First-principles data

| crystal | symmetry | case | theory | remark | result | experiment |
|---|---|---|---|---|---|---|
| LaPtSi2 | Cmcm | (150) surface plane | r²SCAN | - | work function 3.83 eV | - |
| WReIrB6 | Ama2 | - | r²SCAN | - | reflectance at 58.4 nm by TDDFT 44.8 %; reflectance at 30.4 nm by TDDFT 0.95 %; depth of absorption at 58.4 nm by TDDFT 5.6 nm; depth of absorption at 30.4 nm by TDDFT 25.1 nm | - |
| α-magnesium dihydride | - | temperature: 300, mass of: H, mass: 5.3 | Boltzmann equation in r2SCAN, with H's mass set to 5.3 | - | share of the lattice thermal conductivity that is tunnelling between modes at 300 K by the Boltzmann equation in r2SCAN, with one element's mass changed 1.41 %; share of the heat-carrying phonons' scattering that is by four-phonon collisions at 300 K by the Boltzmann equation in r2SCAN, with one element's mass changed 6.7 %; free path beyond which half of the heat is carried at 300 K by the Boltzmann equation in r2SCAN, with one element's mass changed 22.4 nm; lattice thermal conductivity along a at 300 K by the Boltzmann equation in r2SCAN, with one element's mass changed 14.18 W/(m K); lattice thermal conductivity along b at 300 K by the Boltzmann equation in r2SCAN, with one element's mass changed 14.18 W/(m K); lattice thermal conductivity along c at 300 K by the Boltzmann equation in r2SCAN, with one element's mass changed 23.90 W/(m K) | - |
| Sr2AuSb | Fm-3m | (110) surface plane | r2SCAN+rVV10 | - | surface energy 0.70 J/m2 | - |
| Ca4CoHf5Ti5TaO28 | P1 | - | HSE | - | theoretical band gap 4.22 eV | - |
| ZrSn2O6 | Pbcn | - | Boltzmann equation in r2SCAN | - | share of the lattice thermal conductivity that is tunnelling between modes at 300 K by the Boltzmann equation in r2SCAN 5.00 %; ratio of the best direction's lattice thermal conductivity to the worst's at 300 K by the Boltzmann equation in r2SCAN 1.24; lattice thermal conductivity in r2SCAN at 300 K in the worst direction 11.0 W/(m K); mean width of the phonons, as a share of their frequency, at 300 K by the Boltzmann equation in r2SCAN 1.10 %; mean lattice thermal conductivity at 300 K by the Boltzmann equation in r2SCAN 12.18 W/(m K) | - |
| wurtzite-derived cadmium tin nitride | - | - | HSE | - | theoretical band gap 0.84 eV | - |
| Li2HfPt2Au | P4/mmm | - | r²SCAN | - | magnetic moment 0.00 μB/atom | - |
| Pd2Ga2O7 | P2/m | - | r²SCAN | - | bulk modulus 155 GPa | - |
| Mg3GaN | Pm-3m | - | r²SCAN | - | volume 15.4 Å³/atom | - |
| paracelsian (barium aluminum silicate) | - | (102) surface plane | r²SCAN | - | ionization potential 6.65 eV | - |
| Li3W2N4 | P-6m2 | - | r²SCAN | the magnetic order is undecided | magnetic moment 0.03 μB/atom | - |
| BaSr2Hf6N9 | P-31m | anion: N | r²SCAN | - | energy of hydrolysis to NH3 -3.04 eV per H₂O | - |
| MnTiGeO5 | P-1 | - | a learned potential, harmonic, on a structure that the potential relaxed and DFT didn't | - | lowest optical phonon at Γ (negative if imaginary) by a learned potential -193 cm⁻¹; highest phonon at Γ without the LO shift by a learned potential 917 cm⁻¹; lowest phonon among the waves that double the cell (negative if imaginary) by a learned potential -189 cm⁻¹; most imaginary phonon (negative, or 0 if there is none) by a learned potential -193 cm⁻¹; top of the phonon spectrum by a learned potential 949 cm⁻¹ | - |
| WBO3 | C2/c | - | r²SCAN | - | formation energy -2.10 eV/atom | - |
| LaAgO2 | R-3m | - | HSE | - | theoretical band gap 4.21 eV | - |
| BeO | P42/mnm | - | r²SCAN | - | lattice thermal conductivity in its best direction at 300 K by the Boltzmann equation in r2SCAN 296.65 W/(m K) | - |
| boron monosulfide | I4/m | - | HSE | - | theoretical band gap 2.91 eV | BS (rhombohedral (r-BS), R-3m): optical gap = 3.1 eV (powder, absorption onset at 400 nm, p-type, UV-vis absorption) |
| Hf2TcB2 | P4/mbm | - | r²SCAN | - | spin polarisation of the current, negative for the minority spin 0.00 %; lowest plasma frequency of any direction 2.83 eV; highest plasma frequency of any direction 5.59 eV; resistivity times mean free path 19.0 10⁻¹⁶ Ω m²; resistivity times mean free path, along the best axis 9.5 10⁻¹⁶ Ω m²; resistivity times mean free path, along the worst axis 37.9 10⁻¹⁶ Ω m² | - |
| Y2Pd2O7 | Fd-3m | (331) surface plane | r²SCAN | may be polar | surface energy 1.78 J/m2 | - |
| Ca2FeOsO6 | P21/m | - | r2SCAN+U | - | magnetic moment 0.00 μB/atom | - |
| ZnMnO2 | Pmn21 | - | r²SCAN | - | magnetic moment 0.00 μB/atom | - |
| Dy2ZnTiO6 | Pm | - | r²SCAN | - | density 6.86 g/cm³; energy above competing phases 71 meV/atom | - |
| FeRuTe2Se2 | Pm | - | r2SCAN+rVV10 with the gap of HSE06, with independent particles | - | film's extinction coefficient k at 365 nm 2.56; film's refractive index n at 365 nm 4.18 | - |
| Ti3W | Fm-3m | (100) surface | r²SCAN | - | surface energy 2.11 J/m2 | - |
| Li2MgB4 | R-3m | - | rev-vdW-DF2 | - | magnetic moment 0.00 μB/atom | - |
| Ra2BaNb2O8 | C2/c | (001) surface plane | r²SCAN | - | surface energy 0.59 J/m2 | - |
| CuAlGeSiN4 | Pc | - | r2SCAN+rVV10 | without LO-TO splitting | highest zone-center phonon 884 cm-1 | - |
| CsBa2Ir | Cmcm | - | optB86b-vdW | - | density 5.21 g/cm³; energy above competing phases 138 meV/atom; states at Fermi level 0.79 per eV per atom | - |
| ScV3O9 | C2/c | - | r2SCAN+rVV10 | - | largest acousto-optic figure of merit for longitudinal sound 12.70 10⁻¹⁵ s³/kg; largest Brillouin figure n⁷p²/ρv 450.7 10⁻⁹ m² s/kg; change of the mean refractive index with pressure 17.44 10⁻³ per GPa; largest stress-optic coefficient 22.01 per TPa | - |
| NaLi2Bi | Fm-3m | temperature: 300, bands: hse06, carriers: electrons, doping: 19 | phonons at Γ and the response to a field (r2SCAN+rVV10) | - | static permittivity, as AMSET was given it 17.1; polar phonon's effective energy 24 meV | - |
| V2WO6 | P42/mnm | double counting: following, bands: r2scan, kelvin: 600, wavelength: 633 | r2SCAN+DMFT at 600 K with no U on the anions | - | reflectance at 633 nm by DMFT 19 %; absorption coefficient at 633 nm by DMFT 11.0 per μm; photon energy at which an insulator's absorption reaches 5 per μm by DMFT 0.8 eV; solar absorptance of an insulator's 200 nm film by DMFT 83 % | - |